DFT results

compound  system  method  mean Bader net atomic charge on yttrium [e]  mean Bader net atomic charge on hafnium [e]  mean Bader net atomic charge on zirconium [e]  mean Bader net atomic charge on oxygen [e]
Hf0.5Zr0.5O2 (polar orthorhombic Pca2₁) doped with Y on 6.25% of the cation sublattice and charge-balanced by vacancies on 1.56% of O sites  (001) film at +2% biaxial strain, one quasi-random Hf15Zr15Y2O63 cell  r2SCAN+rVV10  2.24  2.73  2.69  -1.36